With PET-MAD-S 1.6+D3(BJ) (machine-learned potential), we obtain for Ca2PN3 (Cmc21) a Voigt–Reuss–Hill shear modulus of 62.44 GPa, an isotropic Young's modulus in the Voigt–Reuss–Hill (VRH) scheme of 161.7 GPa, an isotropic Poisson ratio (VRH) of 0.295, a longitudinal sound speed in the polycrystalline material of 8.271 km/s, a speed of sound (shear waves, polycrystal) of 4.461 km/s and a Debye characteristic temperature from elastic data of 622.5 K.
Calculations on tetragonal La2Cu (I4/mcm, no. 140) with PET-OMat-S (machine-learned potential) yield a Voigt–Reuss–Hill shear modulus of 10.88 GPa, an isotropic Young's modulus in the Voigt–Reuss–Hill (VRH) scheme of 29.79 GPa, a C11 of 55.51 GPa, a C12 of 40.92 GPa, a C13 of 28.94 GPa and a C33 of 42.87 GPa.
Calculations on rhombohedral CaMgSe2 (R3m, no. 160) with PET-MAD-S 1.6 (machine-learned potential) yield a Voigt–Reuss–Hill shear modulus of 34.35 GPa, an isotropic Young's modulus in the Voigt–Reuss–Hill (VRH) scheme of 85.14 GPa, an E − E(R-3m) of 77.87 meV per atom, an isotropic Poisson ratio (VRH) of 0.239, a longitudinal sound speed in the polycrystalline material of 5.041 km/s and a speed of sound (shear waves, polycrystal) of 2.951 km/s.
Calculations on tetragonal ordered AlP0.4As0.4Sb0.2 (I-4m2, no. 119) with PET-OMat-S (machine-learned potential) yield a Voigt–Reuss–Hill shear modulus of 38.13 GPa, an isotropic Young's modulus in the Voigt–Reuss–Hill (VRH) scheme of 96.36 GPa, a C11 of 126.5 GPa, a C12 of 26.50 GPa, a C13 of 50.55 GPa and a C33 of 103.4 GPa.
With PET-OMAD-S (machine-learned potential), we obtain for defect chalcopyrite zinc aluminum selenide a Voigt–Reuss–Hill shear modulus of 26.74 GPa, an isotropic Young's modulus in the Voigt–Reuss–Hill (VRH) scheme of 65.97 GPa, a C11 of 61.15 GPa, a C12 of 27.71 GPa, a C13 of 31.50 GPa and a C33 of 69.01 GPa.
With MACE-MPA-0 (machine-learned potential), we obtain for rhombohedral ZnPtO3 (R3c, no. 161) a Voigt–Reuss–Hill shear modulus of 62.19 GPa, an isotropic Young's modulus in the Voigt–Reuss–Hill (VRH) scheme of 168.1 GPa, a C11 of 297.0 GPa, a C12 of 167.1 GPa, a C13 of 148.8 GPa and a C33 of 211.5 GPa.
Calculations on MgY3O (Pm-3m) with MACE-MPA-0 (machine-learned potential) yield a Voigt–Reuss–Hill shear modulus of 41.85 GPa, an isotropic Young's modulus in the Voigt–Reuss–Hill (VRH) scheme of 105.4 GPa, a C11 of 112.3 GPa, a C12 of 52.99 GPa, a C44 of 52.69 GPa and an isotropic Poisson ratio (VRH) of 0.259.
With PET-OMAD-S (machine-learned potential), we obtain for tetragonal Y2TaVO8 (I-4m2, no. 119) a Voigt–Reuss–Hill shear modulus of 46.37 GPa, an isotropic Young's modulus in the Voigt–Reuss–Hill (VRH) scheme of 124.7 GPa, a largest normal-mode wavenumber at the simulation cell's Brillouin-zone center of 923.4 1/cm, an excess enthalpy over a mechanical mixture of I41/amd YVO4 and I41/amd YTaO4 of 2.903 meV per atom, an isotropic Poisson ratio (VRH) of 0.345 and a longitudinal sound speed in the polycrystalline material of 6.027 km/s.
Calculations on tetragonal Pd6Au2CdAg3 (I4mm, no. 107) with SevenNet-0 (machine-learned potential) yield a Voigt–Reuss–Hill shear modulus of 24.97 GPa, an isotropic Young's modulus in the Voigt–Reuss–Hill (VRH) scheme of 70.25 GPa, a C11 of 148.2 GPa, a C12 of 101.8 GPa, a C13 of 123.3 GPa and a C33 of 142.7 GPa.
With DFT-PBEsol, we obtain for hexagonal Ti4AuZnC2 (P-6m2, no. 187) a Voigt–Reuss–Hill shear modulus of 74.65 GPa, an isotropic Young's modulus in the Voigt–Reuss–Hill (VRH) scheme of 192.4 GPa, a C11 of 277.1 GPa, a C12 of 115.8 GPa, a C13 of 77.88 GPa and a C33 of 269.6 GPa.
With EAM (force field), we obtain for tetragonal ZrPd (P4/nmm, no. 129) (remark: doubtful: it relaxed to a cell whose proportions differ from the given one's by over 8%) a Voigt–Reuss–Hill shear modulus of 27.48 GPa, an isotropic Young's modulus in the Voigt–Reuss–Hill (VRH) scheme of 77.44 GPa, a C11 of 147.0 GPa, a C12 of 135.4 GPa, a C13 of 139.3 GPa and a C33 of 159.6 GPa.
With PET-OMat-S (machine-learned potential), we obtain for trigonal InGaAlN3 (P3m1, no. 156) a Voigt–Reuss–Hill shear modulus of 86.54 GPa, an isotropic Young's modulus in the Voigt–Reuss–Hill (VRH) scheme of 218.3 GPa, a C11 of 283.1 GPa, a C12 of 87.67 GPa, a C13 of 72.77 GPa and a C33 of 341.6 GPa.
With PET-MAD-S 1.6+D3(BJ) (machine-learned potential), we obtain for tetragonal ordered In2As0.5P0.5Bi (I-4, no. 82) a Voigt–Reuss–Hill shear modulus of 22.64 GPa, an isotropic Young's modulus in the Voigt–Reuss–Hill (VRH) scheme of 58.90 GPa, a largest normal-mode wavenumber at the simulation cell's Brillouin-zone center of 297.6 1/cm, an excess enthalpy over a mechanical mixture of I-42d In2AsBi and I-42d In2PBi of 0.027 meV per atom, an isotropic Poisson ratio (VRH) of 0.301 and a longitudinal sound speed in the polycrystalline material of 3.506 km/s.
With Stillinger-Weber (force field), we obtain for rhombohedral ordered Cd0.125Hg0.5Zn0.375Se (R3m, no. 160) a Voigt–Reuss–Hill shear modulus of 23.20 GPa, an isotropic Young's modulus in the Voigt–Reuss–Hill (VRH) scheme of 61.36 GPa, a C11 of 98.01 GPa, a C12 of 44.27 GPa, a C13 of 37.40 GPa and a C33 of 86.72 GPa.
Calculations on Ba2AlBiO6 (Fm-3m) with DFT-PBEsol yield a Voigt–Reuss–Hill shear modulus of 91.13 GPa, an isotropic Young's modulus in the Voigt–Reuss–Hill (VRH) scheme of 224.9 GPa, an isotropic Poisson ratio (VRH) of 0.234, a longitudinal sound speed in the polycrystalline material of 5.890 km/s, a speed of sound (shear waves, polycrystal) of 3.470 km/s and a Debye characteristic temperature from elastic data of 483.1 K.
Calculations on tetragonal InNi2Si2 (I4/mmm, no. 139) with PET-OMat-S (machine-learned potential) yield a Voigt–Reuss–Hill shear modulus of 8.76 GPa, an isotropic Young's modulus in the Voigt–Reuss–Hill (VRH) scheme of 25.61 GPa, a C11 of 130.6 GPa, a C12 of 90.09 GPa, a C13 of 95.08 GPa and a C33 of 174.4 GPa.
With MACE-MPA-0 (machine-learned potential), we obtain for tetragonal Mg6In2N (P4/mmm, no. 123) a Voigt–Reuss–Hill shear modulus of 26.12 GPa, an isotropic Young's modulus in the Voigt–Reuss–Hill (VRH) scheme of 66.76 GPa, a C11 of 76.19 GPa, a C12 of 41.29 GPa, a C13 of 37.19 GPa and a C33 of 68.42 GPa.
With MACE-MPA-0 (machine-learned potential), we obtain for hexagonal YPtAs (P-6m2, no. 187) a Voigt–Reuss–Hill shear modulus of 45.40 GPa, an isotropic Young's modulus in the Voigt–Reuss–Hill (VRH) scheme of 120.6 GPa, a C11 of 223.6 GPa, a C12 of 135.8 GPa, a C13 of 65.57 GPa and a C33 of 136.7 GPa.
With DFT (r2SCAN), we obtain for chalcopyrite CuGaSe2 (I-42d) (at 2 GPa) a Voigt–Reuss–Hill shear modulus of 32.55 GPa, an isotropic Young's modulus in the Voigt–Reuss–Hill (VRH) scheme of 85.92 GPa, a C11 of 106.0 GPa, a C12 of 65.41 GPa and a C13 of 66.41 GPa.
Calculations on rhombohedral LaAlIn2O6 (R-3, no. 148) with DFT-PBEsol yield a Voigt–Reuss–Hill shear modulus of 61.89 GPa, an isotropic Young's modulus in the Voigt–Reuss–Hill (VRH) scheme of 160.5 GPa, a C11 of 258.4 GPa, a C12 of 103.6 GPa and a C13 of 68.29 GPa.
Calculations on tetragonal ordered Cd0.2Hg0.8Se (I-4, no. 82) with DFT-PBEsol yield a Voigt–Reuss–Hill shear modulus of 14.45 GPa, an isotropic Young's modulus in the Voigt–Reuss–Hill (VRH) scheme of 39.64 GPa, a C11 of 67.04 GPa, a C12 of 41.28 GPa, a C13 of 46.45 GPa and a C33 of 61.75 GPa.
Calculations on rhombohedral In7N2P5 (R3m, no. 160) with SevenNet-l3i5 (machine-learned potential) yield a Voigt–Reuss–Hill shear modulus of 30.11 GPa, an isotropic Young's modulus in the Voigt–Reuss–Hill (VRH) scheme of 77.68 GPa, a C11 of 98.21 GPa, a C12 of 37.58 GPa, a C13 of 39.93 GPa and a C33 of 128.5 GPa.
Calculations on trigonal HgBiP (P3m1, no. 156) with PET-OMAD-S (machine-learned potential) yield a Voigt–Reuss–Hill shear modulus of 15.90 GPa, an isotropic Young's modulus in the Voigt–Reuss–Hill (VRH) scheme of 41.84 GPa, a C11 of 68.29 GPa, a C12 of 28.18 GPa, a C13 of 26.28 GPa and a C33 of 47.90 GPa.
Calculations on tetragonal Sc2HfSnC (P4/mmm, no. 123) with PET-OMAD-S (machine-learned potential) yield a Voigt–Reuss–Hill shear modulus of 76.11 GPa, an isotropic Young's modulus in the Voigt–Reuss–Hill (VRH) scheme of 187.2 GPa, a C11 of 223.9 GPa, a C12 of 48.17 GPa, a C13 of 55.63 GPa and a C33 of 278.7 GPa.
With DFT-PBEsol, we obtain for cubic Ru4HfSi3 (Im-3m, no. 229) a Voigt–Reuss–Hill shear modulus of 117.8 GPa, an isotropic Young's modulus in the Voigt–Reuss–Hill (VRH) scheme of 307.3 GPa, a largest normal-mode wavenumber at the simulation cell's Brillouin-zone center of 296.9 1/cm, an excess enthalpy over a mechanical mixture of Pm-3m RuSi and Pm-3m RuHf of 24.05 meV per atom, an isotropic Poisson ratio (VRH) of 0.304 and a longitudinal sound speed in the polycrystalline material of 6.340 km/s.
With PET-OMAD-S (machine-learned potential), we obtain for hexagonal TaAl (P63/mmc, no. 194) a Voigt–Reuss–Hill shear modulus of 82.37 GPa, an isotropic Young's modulus in the Voigt–Reuss–Hill (VRH) scheme of 210.3 GPa, a C11 of 245.9 GPa, a C12 of 134.5 GPa, a C13 of 86.23 GPa and a C33 of 304.0 GPa.
With PET-OMat-S (machine-learned potential), we obtain for tetragonal BaAuZn2Si (I4mm, no. 107) a Voigt–Reuss–Hill shear modulus of 25.20 GPa, an isotropic Young's modulus in the Voigt–Reuss–Hill (VRH) scheme of 66.00 GPa, a C11 of 90.63 GPa, a C12 of 32.07 GPa, a C13 of 46.94 GPa and a C33 of 87.55 GPa.
Calculations on LaIn2BiTeS3 (Pm) with PET-OMat-S (machine-learned potential) yield a Voigt–Reuss–Hill shear modulus of 13.26 GPa, an isotropic Young's modulus in the Voigt–Reuss–Hill (VRH) scheme of 33.98 GPa, a largest normal-mode wavenumber at the simulation cell's Brillouin-zone center of 235.2 1/cm, an excess enthalpy over a mechanical mixture of P2/m LaIn2BiTe4 and P2/m LaIn2BiS4 of -7.657 meV per atom, an isotropic Poisson ratio (VRH) of 0.281 and a longitudinal sound speed in the polycrystalline material of 2.838 km/s.
Calculations on tetragonal InB3P4 (P-4m2, no. 115) with MACE-MPA-0 (machine-learned potential) yield a Voigt–Reuss–Hill shear modulus of 41.51 GPa, an isotropic Young's modulus in the Voigt–Reuss–Hill (VRH) scheme of 110.3 GPa, a C11 of 188.0 GPa, a C12 of 36.27 GPa, a C13 of 87.95 GPa and a C33 of 174.8 GPa.
Calculations on tetragonal Mg2AgInSe4 (I-42m, no. 121) with PET-OMAD-S (machine-learned potential) yield a Voigt–Reuss–Hill shear modulus of 14.20 GPa, an isotropic Young's modulus in the Voigt–Reuss–Hill (VRH) scheme of 38.81 GPa, a C11 of 60.94 GPa, a C12 of 43.27 GPa, a C13 of 42.86 GPa and a C33 of 56.50 GPa.
Calculations on cubic gallium tantalate (F-43m, no. 216) with MACE-MPA-0+D3(BJ) (machine-learned potential) yield a Voigt–Reuss–Hill shear modulus of 15.83 GPa, an isotropic Young's modulus in the Voigt–Reuss–Hill (VRH) scheme of 44.58 GPa, an isotropic Poisson ratio (VRH) of 0.408, a longitudinal sound speed in the polycrystalline material of 5.463 km/s, a speed of sound (shear waves, polycrystal) of 2.154 km/s and a Debye characteristic temperature from elastic data of 246.8 K.
With DFT-PBEsol, we obtain for monoclinic ordered NaLiZnSe0.5S1.5 (Cm, no. 8) a Voigt–Reuss–Hill shear modulus of 23.70 GPa, an isotropic Young's modulus in the Voigt–Reuss–Hill (VRH) scheme of 59.67 GPa, a largest normal-mode wavenumber at the simulation cell's Brillouin-zone center of 459.3 1/cm, an excess enthalpy over a mechanical mixture of P3m1 NaLiZnSe2 and P3m1 NaLiZnS2 of 16.29 meV per atom, an isotropic Poisson ratio (VRH) of 0.259 and a longitudinal sound speed in the polycrystalline material of 4.713 km/s.